hexagonal Sc6Sb2P [P-62m], neutral antimony vacancy defect, 27-site supercell; r2SCAN meta-GGA; mean outward shift of the defect site's first shell of neighbours 0.012 Å; largest shift of a host atom 0.113 Å
(110)-oriented B2 VRu surface [Pm-3m], 12.6 Å thick film; HSE06 hybrid DFT (remark: doubtful: it includes the strain energy of another functional's geometry); surface energy 2.39 J/m2
Mg4PtSi2 [R-3m], (11-20) surface, 11.0 Å film; GGA-PBEsol; work function 4.00 eV
cubic Ba2ZrPdO6 [Fm-3m], neutral oxygen vacancy defect, 40-atom cell, μi = μi(pure element); DFT-LDA (remark: doubtful: it includes the strain energy of another functional's geometry); formation energy 3.05 eV
RhPt3 [P4/mmm], (110) surface, 5.8 Å film; r2SCAN meta-GGA; density of states within about 0.2 eV of the Fermi level 1.720 states/eV per atom
A15 Cr3Rh [Pm-3n], Y substituting for Rh, 25% Y; GGA-PBEsol; density of states within about 0.4 eV of the Fermi level 1.202 states/eV per atom
orthorhombic YCoSn [Pnma], aluminum-on-cobalt substitution, 1/8 substitution; optPBE-vdW; density of states within about 0.4 eV of the Fermi level 0.854 states/eV per atom
tetragonal SrPdZnGa2 [I-4m2], neutral strontium vacancy defect, 25-atom cell, μi = μi(pure element); r2SCAN meta-GGA; formation energy 3.31 eV